Computed values

We ran DFT (LDA) on Al3PSb2 [Imm2] and found that its VRH shear modulus G is 36.91 GPa, its Young's modulus (Voigt–Reuss–Hill average) is 93.12 GPa, its isotropic Poisson ratio (VRH) is 0.262, its empirical Vickers hardness estimate is 5.574 GPa and its longitudinal sound speed in the polycrystalline material is 5.417 km s⁻¹. When Mg2HgZnO4 [P4mm] is calculated with MACE-MPA-0 (machine-learned potential), the VRH shear modulus G is 38.75 GPa, the Young's modulus (Voigt–Reuss–Hill average) is 104.7 GPa, the C11 is 260.2 GPa, the C12 is 49.13 GPa, the C13 is 93.22 GPa and the C33 is 116.5 GPa.